At the PBEsol on r2SCAN+rVV10 geometries level, arsenic substituting for nitrogen at the 180-degree domain wall on (10-10) in wurtzite GaN (zigzag inversion domain wall IDB*, defect charge 0, one defect in every 99 Å² of wall plane, wall held planar throughout its motion) (remark: not checked against measurements) shows an E_b (wall step through the defect, easier direction) of 3.366 eV, a barrier to the wall stepping through the defect in the less favourable direction of 3.407 eV, a ΔE_barrier for the DW to pass the defect, overall, easier direction of 3.527 eV, a maximum cumulative energy rise as the domain wall passes the defect, harder direction of 3.549 eV and an activation energy for motion of an equal area of pristine domain wall of 3.305 eV.

At the HSE06 on r2SCAN+rVV10 geometries level, a vacancy of O at the 180° domain wall on (010) in polar orthorhombic (Pca21) HfO2 (with the tetragonal pattern reversed and the polar layers in register, which is locally Pbca, charge 0, defect at (0.25, 0.75, 0.25) of the non-polar parent's cell, 3-fold O site, one defect per 106 Å² of wall, wall moving with oxygen crossing the cation plane) (remark: not checked against measurements) shows an E_b (wall step through the defect, easier direction) of 1.477 eV, a barrier to the wall stepping through the defect in the less favourable direction of 1.527 eV, a ΔE_barrier for the DW to pass the defect, overall, easier direction of 1.755 eV, a maximum cumulative energy rise as the domain wall passes the defect, harder direction of 1.763 eV and an activation energy for motion of an equal area of pristine domain wall of 1.720 eV.

According to LDA on r2SCAN+rVV10 geometries, beryllium substituting for aluminum at the 180-degree domain wall on (21-30) in wurtzite AlN (IDB* domain wall, kink-to-kink distance 2½ cells, step carried by the kinks already present, charge state q = -1, planar defect density of 1 per 82 Å² of wall) (remark: not checked against measurements; uncorrected for its images' field, which can attract the wall) has an E_b (wall step through the defect, easier direction) of 0.876 eV, a barrier to the wall stepping through the defect in the less favourable direction of 0.876 eV, a ΔE_barrier for the DW to pass the defect, overall, easier direction of 1.121 eV and a maximum cumulative energy rise as the domain wall passes the defect, harder direction of 1.139 eV.

According to PBEsol on r2SCAN+rVV10 geometries, Na-for-Pb substitution at the (100) 180° domain wall of tetragonal PbTiO3 (coherently strained on SrTiO3, defect in the -1 charge state at (0, 0, 0) of the non-polar reference cell, areal defect density on the wall 1/65 Å⁻², flat-wall migration) (remark: not checked against measurements; uncorrected for its images' field, which can attract the wall) has an E_b (wall step through the defect, easier direction) of 0.268 eV, a barrier to the wall stepping through the defect in the less favourable direction of 0.358 eV, a ΔE_barrier for the DW to pass the defect, overall, easier direction of 0.420 eV and a maximum cumulative energy rise as the domain wall passes the defect, harder direction of 0.420 eV.

At the PBEsol on r2SCAN+rVV10 geometries level, calcium substituting for aluminum at the 180-degree domain wall on (21-30) in wurtzite AlN (IDB* domain wall, kink-to-kink distance 2½ cells, step carried by the kinks already present, charge state q = -1, planar defect density of 1 per 82 Å² of wall) (remark: not checked against measurements; uncorrected for its images' field, which can attract the wall) shows an E_b (wall step through the defect, easier direction) of 0.740 eV, a barrier to the wall stepping through the defect in the less favourable direction of 0.773 eV, a ΔE_barrier for the DW to pass the defect, overall, easier direction of 1.199 eV and a maximum cumulative energy rise as the domain wall passes the defect, harder direction of 1.226 eV.

At the r2SCAN on r2SCAN+rVV10 geometries level, chromium substituting for aluminum at the 180-degree domain wall on (21-30) in wurtzite AlN (IDB* domain wall, kink-to-kink distance 2½ cells, step carried by the kinks already present, charge state q = 0, planar defect density of 1 per 82 Å² of wall) (remark: not checked against measurements) shows an E_b (wall step through the defect, easier direction) of 0.839 eV, a barrier to the wall stepping through the defect in the less favourable direction of 0.847 eV, a ΔE_barrier for the DW to pass the defect, overall, easier direction of 1.253 eV, a maximum cumulative energy rise as the domain wall passes the defect, harder direction of 1.299 eV and an activation energy for motion of an equal area of pristine domain wall of 1.027 eV.

At the r2SCAN+rVV10 level, La dopant on the Hf site at the 180° (100) domain wall in orthorhombic Pca2_1 HfO2 (no sign change of the tetragonal X_2⁻ mode, polar layers in register, net charge -1, defect at fractional position (0.5, 0, 0.5) of the nonpolar parent, wall area 51 Å² per defect, wall migration by the shift-inside path (O stays in its cation tetrahedron)) (remark: not checked against measurements; the fixed cell favours places midway through a step; depends on the cell's width; uncorrected for its images' field, which can attract the wall) shows an E_b (wall step through the defect, easier direction) of 0.017 eV, a barrier to the wall stepping through the defect in the less favourable direction of 0.019 eV, a ΔE_barrier for the DW to pass the defect, overall, easier direction of 0.405 eV and a maximum cumulative energy rise as the domain wall passes the defect, harder direction of 0.408 eV.

At the r2SCAN on r2SCAN+rVV10 geometries level, Gd dopant on the Hf site at the 180° (010) domain wall in orthorhombic Pca2_1 HfO2 (with the tetragonal pattern reversed and the polar layers in register, which is locally Pbca, charge -1, defect at (0, 0, 0) of the non-polar parent's cell, one defect per 53 Å² of wall, wall moving with oxygen staying in its cation tetrahedron) (remark: not checked against measurements; uncorrected for its images' field, which can attract the wall) shows an E_b (wall step through the defect, easier direction) of 1.927 eV, a barrier to the wall stepping through the defect in the less favourable direction of 1.975 eV, a ΔE_barrier for the DW to pass the defect, overall, easier direction of 2.249 eV and a maximum cumulative energy rise as the domain wall passes the defect, harder direction of 2.297 eV.

According to LDA on r2SCAN+rVV10 geometries, the N-for-O substitution at a (11-20)-plane 180° domain wall in the R3c phase of LiNbO3 (Y-type wall, q = -1, defect at (0.625, 0.875, 0.25) in the rhombohedral cell of the paraelectric parent, 82 Å² of wall per defect) (remark: not checked against measurements; uncorrected for its images' field, which can attract the wall) has an E_b (wall step through the defect, easier direction) of 0.140 eV, a barrier to the wall stepping through the defect in the less favourable direction of 0.216 eV, a ΔE_barrier for the DW to pass the defect, overall, easier direction of 0.195 eV and a maximum cumulative energy rise as the domain wall passes the defect, harder direction of 0.224 eV.

According to PBEsol on r2SCAN+rVV10 geometries, Sr dopant on the Hf site at the 180° (100) domain wall in orthorhombic Pca2_1 Hf0.5Zr0.5O2 (with the tetragonal pattern reversed and the polar layers in register, cations ordered in planes that alternate along c, charge -2, defect at (0, 0, 0) of the non-polar parent's cell, one defect per 51 Å² of wall, wall moving with oxygen crossing the cation plane) (remark: not checked against measurements; uncorrected for its images' field, which can attract the wall) has an E_b (wall step through the defect, easier direction) of 0.070 eV, a barrier to the wall stepping through the defect in the less favourable direction of 0.293 eV, a ΔE_barrier for the DW to pass the defect, overall, easier direction of 0.424 eV and a maximum cumulative energy rise as the domain wall passes the defect, harder direction of 0.472 eV.

At the HSE06 on r2SCAN+rVV10 geometries level, Y in place of Hf paired with a vacancy of O at the 180° domain wall on (010) in polar orthorhombic (Pca21) HfO2 (with the tetragonal pattern reversed and the polar layers in register, which is locally Pbca, charge +1, defect at (0, 0, 0) and (0.25, -0.25, -0.25) of the non-polar parent's cell, 3-fold O site, one defect per 53 Å² of wall, wall moving with oxygen staying in its cation tetrahedron) (remark: not checked against measurements; uncorrected for its images' field, which can attract the wall) shows an E_b (wall step through the defect, easier direction) of 0.422 eV, a barrier to the wall stepping through the defect in the less favourable direction of 0.687 eV, a ΔE_barrier for the DW to pass the defect, overall, easier direction of 2.021 eV and a maximum cumulative energy rise as the domain wall passes the defect, harder direction of 2.183 eV.

According to r2SCAN+rVV10, Zr dopant on the Hf site at the 180° (100) domain wall in orthorhombic Pca2_1 Hf0.5Zr0.5O2 (wall preserving the tetragonal pattern and polar-layer registry, alternating cation layers stacked along c, defect of charge 0 at (0, 0, 0) in the nonpolar parent cell, one per 51 Å² of wall, oxygen shifting only within its metal tetrahedron as the wall advances) (remark: not checked against measurements; the fixed cell favours places midway through a step; depends on the cell's width) has an E_b (wall step through the defect, easier direction) of 0.226 eV, a barrier to the wall stepping through the defect in the less favourable direction of 0.226 eV, a ΔE_barrier for the DW to pass the defect, overall, easier direction of 0.289 eV and a maximum cumulative energy rise as the domain wall passes the defect, harder direction of 0.289 eV.

At the HSE06 on r2SCAN+rVV10 geometries level, N in place of O at the 180° domain wall on (100) in polar orthorhombic (Pca21) HfO2 (with the tetragonal pattern kept and the polar layers in register, charge -1, defect at (0.25, 0.75, 0.25) of the non-polar parent's cell, 3-fold O site, one defect per 51 Å² of wall, wall moving with oxygen staying in its cation tetrahedron) (remark: not checked against measurements; the fixed cell favours places midway through a step; depends on the cell's width; uncorrected for its images' field, which can attract the wall) shows an E_b (wall step through the defect, easier direction) of 0.234 eV, a barrier to the wall stepping through the defect in the less favourable direction of 0.366 eV, a ΔE_barrier for the DW to pass the defect, overall, easier direction of 0.410 eV and a maximum cumulative energy rise as the domain wall passes the defect, harder direction of 0.416 eV.

At the r2SCAN+rVV10 level, oxygen substituting for nitrogen at the 180-degree domain wall on (21-30) in wurtzite AlN (wall: IDB*, kink spacing: 2½ cells, step: motion of these kinks, biaxial strain normal to polar axis: -2%, defect charge: +1, wall area per defect: 81 Å²) (remark: not checked against measurements; uncorrected for its images' field, which can attract the wall) shows an E_b (wall step through the defect, easier direction) of 1.077 eV, a barrier to the wall stepping through the defect in the less favourable direction of 1.080 eV, a ΔE_barrier for the DW to pass the defect, overall, easier direction of 1.413 eV and a maximum cumulative energy rise as the domain wall passes the defect, harder direction of 1.459 eV.

According to r2SCAN+rVV10, magnesium substituting for aluminum at the 180-degree domain wall on (21-30) in wurtzite AlN (wall: IDB*, kink spacing: 2½ cells, step: motion of these kinks, biaxial strain normal to polar axis: +4%, defect charge: -1, wall area per defect: 83 Å²) (remark: not checked against measurements; uncorrected for its images' field, which can attract the wall) has an E_b (wall step through the defect, easier direction) of 0.538 eV, a barrier to the wall stepping through the defect in the less favourable direction of 0.542 eV, a ΔE_barrier for the DW to pass the defect, overall, easier direction of 0.789 eV and a maximum cumulative energy rise as the domain wall passes the defect, harder direction of 0.845 eV.

According to r2SCAN+rVV10, a vacancy of O at the 180° domain wall on (100) in tetragonal BaTiO3 (with a and b clamped to SrTiO3, charge +2, defect at (0.5, 0.5, 0) of the non-polar parent's cell, one defect per 65 Å² of wall, wall moving held flat) (remark: not checked against measurements; the defect partly reverses its neighbours; uncorrected for its images' field, which can attract the wall) has an E_b (wall step through the defect, easier direction) of 0.158 eV, a barrier to the wall stepping through the defect in the less favourable direction of 0.158 eV, a ΔE_barrier for the DW to pass the defect, overall, easier direction of 0.329 eV and a maximum cumulative energy rise as the domain wall passes the defect, harder direction of 0.330 eV.

According to HSE06 on r2SCAN+rVV10 geometries, Ce dopant on the Hf site at the 180° (010) domain wall in orthorhombic Pca2_1 HfO2 (no sign change of the tetragonal X_2⁻ mode, polar layers in register, net charge 0, defect at fractional position (0, 0, 0) of the nonpolar parent, wall area 53 Å² per defect, wall migration by the shift-inside path (O stays in its cation tetrahedron)) (remark: not checked against measurements) has an E_b (wall step through the defect, easier direction) of 0.045 eV, a barrier to the wall stepping through the defect in the less favourable direction of 0.277 eV, a ΔE_barrier for the DW to pass the defect, overall, easier direction of 0.482 eV, a maximum cumulative energy rise as the domain wall passes the defect, harder direction of 0.494 eV and an activation energy for motion of an equal area of pristine domain wall of 0.254 eV.

According to LDA on r2SCAN+rVV10 geometries, barium substituting for aluminum at the 180-degree domain wall on (10-10) in wurtzite AlN (zigzag inversion domain wall IDB*, defect charge -1, one defect in every 93 Å² of wall plane, wall held planar throughout its motion) (remark: not checked against measurements; uncorrected for its images' field, which can attract the wall) has an E_b (wall step through the defect, easier direction) of 3.664 eV, a barrier to the wall stepping through the defect in the less favourable direction of 3.791 eV, a ΔE_barrier for the DW to pass the defect, overall, easier direction of 3.898 eV and a maximum cumulative energy rise as the domain wall passes the defect, harder direction of 3.995 eV.

According to HSE06 on r2SCAN+rVV10 geometries, Sc in place of Ga at the 180° domain wall on (21-30) in wurtzite GaN (an IDB* with a kink every 2½ cells, whose step moves those kinks, charge 0, one defect per 87 Å² of wall) (remark: not checked against measurements) has an E_b (wall step through the defect, easier direction) of 0.948 eV, a barrier to the wall stepping through the defect in the less favourable direction of 0.953 eV, a ΔE_barrier for the DW to pass the defect, overall, easier direction of 1.250 eV, a maximum cumulative energy rise as the domain wall passes the defect, harder direction of 1.281 eV and an activation energy for motion of an equal area of pristine domain wall of 1.137 eV.

According to r2SCAN+rVV10, W dopant on the Hf site at the 180° (010) domain wall in orthorhombic Pca2_1 Hf0.5Zr0.5O2 (wall preserving the tetragonal pattern and polar-layer registry, alternating cation layers stacked along c, defect of charge +2 at (0, 0, 0) in the nonpolar parent cell, one per 53 Å² of wall, oxygen shifting only within its metal tetrahedron as the wall advances) (remark: not checked against measurements; the wall slides freely from some places; uncorrected for its images' field, which can attract the wall) has an E_b (wall step through the defect, easier direction) of 0.327 eV, a barrier to the wall stepping through the defect in the less favourable direction of 0.617 eV, a ΔE_barrier for the DW to pass the defect, overall, easier direction of 0.766 eV and a maximum cumulative energy rise as the domain wall passes the defect, harder direction of 0.766 eV.

At the r2SCAN on r2SCAN+rVV10 geometries level, Si dopant on the Hf site at the 180° (010) domain wall in orthorhombic Pca2_1 Hf0.5Zr0.5O2 (Pbca-type DW (tetragonal-mode reversal, no polar-layer shift), alternating (001) cation planes, charge state 0, defect site (0, 0, 0) of the nonpolar parent, 53 Å² of DW per defect, DW migration with O crossing the cation plane) (remark: not checked against measurements) shows an E_b (wall step through the defect, easier direction) of 0.395 eV, a barrier to the wall stepping through the defect in the less favourable direction of 0.831 eV, a ΔE_barrier for the DW to pass the defect, overall, easier direction of 1.180 eV, a maximum cumulative energy rise as the domain wall passes the defect, harder direction of 1.193 eV and an activation energy for motion of an equal area of pristine domain wall of 0.774 eV.

At the PBEsol on r2SCAN+rVV10 geometries level, silicon substituting for aluminum at the 180-degree domain wall on (10-10) in wurtzite AlN (zigzag inversion domain wall IDB*, defect charge +1, one defect in every 93 Å² of wall plane, wall held planar throughout its motion) (remark: not checked against measurements; uncorrected for its images' field, which can attract the wall) shows an E_b (wall step through the defect, easier direction) of 3.313 eV, a barrier to the wall stepping through the defect in the less favourable direction of 3.445 eV, a ΔE_barrier for the DW to pass the defect, overall, easier direction of 3.354 eV and a maximum cumulative energy rise as the domain wall passes the defect, harder direction of 3.445 eV.

At the r2SCAN+rVV10 level, C in place of N at the 180° domain wall on (21-30) in wurtzite AlN (an IDB* with a kink every 2½ cells, whose step moves those kinks, at +2% biaxial strain across the polar axis, charge -1, one defect per 82 Å² of wall) (remark: not checked against measurements; uncorrected for its images' field, which can attract the wall) shows an E_b (wall step through the defect, easier direction) of 0.675 eV, a barrier to the wall stepping through the defect in the less favourable direction of 0.677 eV, a ΔE_barrier for the DW to pass the defect, overall, easier direction of 0.861 eV and a maximum cumulative energy rise as the domain wall passes the defect, harder direction of 0.875 eV.

According to r2SCAN on r2SCAN+rVV10 geometries, Zr dopant on the Hf site at the 180° (010) domain wall in orthorhombic Pca2_1 HfO2 (with the tetragonal pattern kept and the polar layers in register, at +1% biaxial strain across the polar axis, charge 0, defect at (0, 0, 0) of the non-polar parent's cell, one defect per 53 Å² of wall, wall moving with oxygen staying in its cation tetrahedron) (remark: not checked against measurements) has an E_b (wall step through the defect, easier direction) of 0.276 eV, a barrier to the wall stepping through the defect in the less favourable direction of 0.301 eV, a ΔE_barrier for the DW to pass the defect, overall, easier direction of 0.354 eV, a maximum cumulative energy rise as the domain wall passes the defect, harder direction of 0.356 eV and an activation energy for motion of an equal area of pristine domain wall of 0.330 eV.

According to r2SCAN on r2SCAN+rVV10 geometries, a proton bound to O at the 180° domain wall on (100) in tetragonal BaTiO3 (coherently strained on SrTiO3, defect in the +1 charge state at (0, 0.5, 0.5) of the non-polar reference cell, areal defect density on the wall 1/65 Å⁻², flat-wall migration) (remark: not checked against measurements; uncorrected for its images' field, which can attract the wall) has an E_b (wall step through the defect, easier direction) of 0.311 eV, a barrier to the wall stepping through the defect in the less favourable direction of 0.323 eV, a ΔE_barrier for the DW to pass the defect, overall, easier direction of 0.324 eV and a maximum cumulative energy rise as the domain wall passes the defect, harder direction of 0.327 eV.

According to r2SCAN+rVV10, wurtzite ZnO with a zinc vacancy at a 180° domain wall on the (21-30) plane (IDB* domain wall, kink-to-kink distance 2½ cells, step carried by the kinks already present, charge state q = -2, planar defect density of 1 per 89 Å² of wall) (remark: not checked against measurements; uncorrected for its images' field, which can attract the wall) has an E_b (wall step through the defect, easier direction) of 0.128 eV, a barrier to the wall stepping through the defect in the less favourable direction of 0.130 eV, a ΔE_barrier for the DW to pass the defect, overall, easier direction of 0.860 eV and a maximum cumulative energy rise as the domain wall passes the defect, harder direction of 0.992 eV.

At the HSE06 on r2SCAN+rVV10 geometries level, a proton bound to N at the 180° domain wall on (10-10) in wurtzite GaN (the zigzag inversion boundary IDB*, charge +1, one defect per 99 Å² of wall, wall moving held flat) (remark: not checked against measurements; uncorrected for its images' field, which can attract the wall) shows an E_b (wall step through the defect, easier direction) of 2.712 eV, a barrier to the wall stepping through the defect in the less favourable direction of 3.405 eV, a ΔE_barrier for the DW to pass the defect, overall, easier direction of 4.038 eV and a maximum cumulative energy rise as the domain wall passes the defect, harder direction of 4.130 eV.

According to r2SCAN+rVV10, the Sc-for-Ga and O-for-N co-substitution pair at the (21-30) 180° domain wall of wurtzite-structure GaN (IDB*, kink density 1 per 2.5 cells, wall displacement via kink migration, defect charge state q = +1, located at (0.333, 0.667, 0) and (0.333, 0.667, -0.5) in the non-polar reference (parent) cell, wall coverage one per 87 Å²) (remark: not checked against measurements; uncorrected for its images' field, which can attract the wall) has an E_b (wall step through the defect, easier direction) of 0.689 eV, a barrier to the wall stepping through the defect in the less favourable direction of 0.861 eV, a ΔE_barrier for the DW to pass the defect, overall, easier direction of 1.287 eV and a maximum cumulative energy rise as the domain wall passes the defect, harder direction of 1.541 eV.

At the r2SCAN+rVV10 level, beryllium substituting for zinc at the 180-degree domain wall on (21-30) in wurtzite ZnO (IDB* domain wall, kink-to-kink distance 2½ cells, step carried by the kinks already present, charge state q = 0, planar defect density of 1 per 89 Å² of wall) (remark: not checked against measurements) shows an E_b (wall step through the defect, easier direction) of 0.671 eV, a barrier to the wall stepping through the defect in the less favourable direction of 0.673 eV, a ΔE_barrier for the DW to pass the defect, overall, easier direction of 0.671 eV, a maximum cumulative energy rise as the domain wall passes the defect, harder direction of 0.691 eV and an activation energy for motion of an equal area of pristine domain wall of 0.491 eV.

At the r2SCAN on r2SCAN+rVV10 geometries level, K in place of Ba at the 180° domain wall on (100) in tetragonal BaTiO3 (with a and b clamped to SrTiO3, charge -1, defect at (0, 0, 0) of the non-polar parent's cell, one defect per 65 Å² of wall, wall moving held flat) (remark: not checked against measurements; uncorrected for its images' field, which can attract the wall) shows an E_b (wall step through the defect, easier direction) of 0.359 eV, a barrier to the wall stepping through the defect in the less favourable direction of 0.361 eV, a ΔE_barrier for the DW to pass the defect, overall, easier direction of 0.361 eV and a maximum cumulative energy rise as the domain wall passes the defect, harder direction of 0.361 eV.

According to LDA on r2SCAN+rVV10 geometries, Nd dopant on the Hf site at the 180° (010) domain wall in orthorhombic Pca2_1 Hf0.5Zr0.5O2 (Pbca-type DW (tetragonal-mode reversal, no polar-layer shift), alternating (001) cation planes, charge state -1, defect site (0, 0, 0) of the nonpolar parent, 53 Å² of DW per defect, DW migration with O crossing the cation plane) (remark: not checked against measurements; uncorrected for its images' field, which can attract the wall) has an E_b (wall step through the defect, easier direction) of 0.751 eV, a barrier to the wall stepping through the defect in the less favourable direction of 0.828 eV, a ΔE_barrier for the DW to pass the defect, overall, easier direction of 0.867 eV and a maximum cumulative energy rise as the domain wall passes the defect, harder direction of 0.924 eV.

According to r2SCAN+rVV10, N dopant on the O site at the 180° (100) domain wall in orthorhombic Pca2_1 Hf0.5Zr0.5O2 (with the tetragonal pattern reversed and the polar layers in register, cations ordered in planes that alternate along c, charge -1, defect at (0.25, 0.25, 0.25) of the non-polar parent's cell, 4-fold O site, one defect per 51 Å² of wall, wall moving with oxygen crossing the cation plane) (remark: not checked against measurements; a lower state, in which the wall leaves or distant rows reverse, isn't counted; uncorrected for its images' field, which can attract the wall) has an E_b (wall step through the defect, easier direction) of 0.031 eV and a barrier to the wall stepping through the defect in the less favourable direction of 0.168 eV.